DFT results

Crystal, Space group, Theory, Remark, C11 [GPa], C12 [GPa], C13 [GPa], C33 [GPa], C44 [GPa]
ordered Na₀.₅K₀.₅H, "R3m, #160", MACE-MPA-0+D3(BJ) (machine-learned potential), doubtful: the cell is unstable against strain in DFT, 30.35, 11.42, 5.50, 70.16, -5.50
Sr4NiAu, P4/mmm, MACE-MPA-0 (machine-learned potential), -, 35.95, 28.92, 6.20, 56.47, 0.20